formula	symmetry	system	theory	remark	result
WN	Pm-3m	Cd on N's site	r2SCAN meta-GGA	-	q$_{Bader}$(Cd) 0.36 e; magnetic moment on the Cd atom 0 Bohr magnetons; V$_{rel}$ 12.1 Å³; shortest Cd-N interatomic distance 2.26 Å; shortest Cd-W interatomic distance 2.67 Å
a-InGaO (In:Ga = 2:1)	-	Ga atom (with a share of the trapped electrons; neighbours O at 1.91, 1.94 and 1.95 Å; nearest metal In at 2.72 Å; 3.99 Å from the defect) at an O vacancy holding one H (charge -1; as H on metal; the missing O was bonded to 2 In and 1 Ga; nearest metals Ga at 1.9 Å, In at 2.1 Å, In at 2.3 Å, In at 3.2 Å and Ga at 3.3 Å)	LAK on r²SCAN geometries	such values missed their lab check; a learned potential made the glass; metals trap two of the electrons, and in HSE06 such forms are almost never as stable as charge +1	⁷¹Ga quadrupole coupling constant (C_Q) -21.3 MHz; η$_Q$ 0.75
initially clean Nb(110) after adsorption of 4.3 Br atoms per nm²	-	0.92 nm² surface cell	r²SCAN+rVV10	-	N$_{broken}$ (back bonds, per cell) 0
SiCl$_2$I$_2$ on a NiSi(010) surface terminated by both Ni and Si atoms (indexed with b < a < c)	-	-	r²SCAN+rVV10//rev-vdW-DF2	the same calculation in rev-vdW-DF2 missed its lab check	chemisorption or physisorption energy (negative if bound) -0.90 eV; formation energy referenced to gas-phase HCl, SiH$_4$, HI and H$_2$ -3.89 eV